DFT results

HSE06 predicts that rhodium incorporated on the zinc sublattice in zincite (ZnO) (charge +1, spin 1, about C3v symmetry, nucleus: Zn with 4 O at 1.94 to 2.01 Å, 2.99 Å from the atom with the most spin, mean of 3 alike) (remark: the isotropic part lacks core polarization) has an a_iso(⁶⁷Zn) of -1.80 MHz and a ⁶⁷Zn anisotropic hyperfine constant b (A∥ = a + 2b) of 0.12 MHz.